Calculated properties

1. Sr-hardystonite (Sr2ZnSi2O7): r2SCAN elastic shear modulus 47 GPa, E 122 GPa